CaSb2Se2F4 [No. 139] by r²SCAN → magnetization M 0.00 Bohr magnetons per atom
TaPrO4 [No. 14] by HSE (remark: 4f moments left out) → magnetization M 0.00 Bohr magnetons per atom